Simulation summary

DFT-PBEsol predicts that WMo (#67) (+0.75% biaxial strain in the (001) plane) has a maximum distance from W to its first-shell neighbors of 2.740 angstrom and an ε_zz (z normal to the (001) plane) of -0.685 %.